Computed values

1. indium monotelluride in No. 194, two-dimensional structure, number of layers: 2: PBE+D3(BJ) average nearest-neighbour interatomic distance 2.825 Å, geometric thickness (center to center of the outermost atoms) 14.41 Å, mean interlayer d-spacing 8.802 Å
2. indium monosulfide in No. 160, two-dimensional structure, number of layers: 2: PBE+D3(BJ) average nearest-neighbour interatomic distance 2.536 Å, geometric thickness (center to center of the outermost atoms) 13.23 Å, mean interlayer d-spacing 8.052 Å
3. (110) VPdNi surface in No. 44, film thickness 10.8 Å: DFT (PBE) average nearest-neighbour interatomic distance 2.502 Å, z_max − z_min of the slab's atomic positions 8.679 Å, shortest interatomic contact 2.427 Å
4. (110) ZrTiSi4 surface in No. 22, film thickness 6.4 Å: DFT (PBEsol) average nearest-neighbour interatomic distance 2.498 Å, z_max − z_min of the slab's atomic positions 5.617 Å, shortest interatomic contact 2.431 Å
5. NiSi in Pmmn, (001) surface, 14.0 Å film: DFT (PBEsol) average nearest-neighbour interatomic distance 2.328 Å, z_max − z_min of the slab's atomic positions 12.54 Å, shortest interatomic contact 2.321 Å
6. SiO2 in Pna21, (010) surface, 10.7 Å film: DFT (PBE) average nearest-neighbour interatomic distance 1.601 Å, z_max − z_min of the slab's atomic positions 9.730 Å, shortest interatomic contact 1.524 Å
7. (100) TiVO4 surface in No. 31, film thickness 7.4 Å: DFT (PBEsol) average nearest-neighbour interatomic distance 1.764 Å, z_max − z_min of the slab's atomic positions 5.971 Å, shortest interatomic contact 1.704 Å
8. (110) Ni2HgSi surface in No. 123, film thickness 8.1 Å: DFT (PBE) average nearest-neighbour interatomic distance 2.435 Å, z_max − z_min of the slab's atomic positions 6.750 Å, shortest interatomic contact 2.274 Å